Calculations on Sr2VWO6 [C2/m, #12] with HSE06 yield a calculated band gap of 0.96 eV.

Calculations on AgCuZnSnTe4 [I-4, #82] with GW (G₀W₀@HSE06) yield a calculated band gap of 0.65 eV.

With HSE06, we obtain for Rb3Cu2FeCl9 [P-3m1, #164] a calculated band gap of 0.11 eV.

Calculations on sulvanite Cu3NbS4 [P-43m] (on the r2SCAN structure) with G₀W₀@HSE06 yield a calculated band gap of 3.02 eV.

Calculations on CsPbTa6Cl18 [P-31c, #163] with r2SCAN yield a calculated band gap of 0.26 eV.

With G₀W₀@r²SCAN, we obtain for α-silver orthovanadate (geometry optimized with r2SCAN) a calculated band gap of 2.19 eV.

Calculations on Zn3InAlO6 [R3m] with GW (G₀W₀@r²SCAN) yield a calculated band gap of 3.83 eV.

As measured, Cu2ZnSiS4 (Pmn21) has a band gap of 3.25 eV (orthorhombic, wurtzite-derived). With GW (G₀W₀@r²SCAN), we obtain for orthorhombic copper zinc silicon sulfide a calculated band gap of 2.76 eV.